First-principles data

Calculations on KCa2BiCl8 in P2/m with HSE06 hybrid DFT yield a calculated band gap of 4.6 eV.

With r2SCAN meta-GGA, we obtain for tetragonal Ga$_3$Ir$_4$La$_2$Sb in P$\bar{4}$m2, #115 a nearest neighbours (Ir–Ga) of 2.48 Å, a nearest neighbours (Ir–Sb) of 2.59 Å and a nearest neighbours (La–Ir) of 3.24 Å.

With r2SCAN+rVV10, we obtain for tetragonal ZnTl$_2$CsCl$_5$ in I4/mcm, #140 an energy above hull of 0.0 meV/atom, a cohesive energy of 3.12 eV/atom, a density of 5.01 g/cm³ and a formation energy with spin-orbit coupling of -1.555 eV/atom.

Calculations on triclinic C$_4$H$_5$N$_3$I$_2$ in P$\bar{1}$, #2 with r2SCAN+rVV10 yield a gap slope with pressure of -6.3 meV/GPa, a calculated gap slope with log volume of 0.07 eV, a calculated least direct gap slope with log volume of -0.51 eV and a hydrostatic bulk modulus of 10.6 GPa.